[PBEsol on HSE06 geometries] aluminum nitride (AlN), Mn substituting for Al, charge +1, spin 3/2, about Cs symmetry, nucleus: Mn with 4 N at 1.87 to 1.90 Å, part of the defect and with the most spin (remark: not checked against measurements): CQ(⁵⁵Mn) = 69.5 MHz
[HSE06 hybrid DFT] wurtzite GaN (P63mc), Mn on Ga's site next to a vacancy of N, charge +1, spin 2, about Cs symmetry, nucleus: Mn with 3 N at 1.92 to 1.93 Å, part of the defect and with the most spin (remark: not checked against measurements; the sign means little, as η is near 1): CQ(⁵⁵Mn) = -68.7 MHz, quadrupolar asymmetry parameter ηQ = 0.91
[HSE06 hybrid DFT] zinc-blende SiGe (F-43m), interstitial Mn, an ordered alloy, charge +2, spin 5/2, about Td symmetry, nucleus: Mn with 4 Si at 2.51 to 2.52 Å and 6 Ge at 2.83 Å, part of the defect and with the most spin (remark: not checked against measurements): CQ(⁵⁵Mn) = 0.00 MHz
[DD-PBE0 on HSE06 geometries] silicon (Si), Au-Mn pair (Au_Si–Mnᵢ), charge -1, spin 5/2, about C3v symmetry, nucleus: Mn with 9 Si at 2.50 to 2.76 Å and 1 Au at 2.52 Å, part of the defect and with the most spin (remark: not checked against measurements; sensitive to the k-mesh): CQ(⁵⁵Mn) = -36.3 MHz